Simulation summary

ScTe4(101) in P4/mcc, 9.7-Å-thick slab by GGA-PBEsol → E_surf 0.38 J/m²
Ga2Zn2MgBa(11-20) in P-3m1, 6.6-Å-thick slab by HSE → computed band gap Eg 0.00 eV